Simulation summary

We ran r²SCAN on orthorhombic Li$_2$ScO$_2$F (Pmmn, #59) and found that its ρ is 3.18 g/cm^3 and its atomisation energy per atom is 5.48 eV/atom.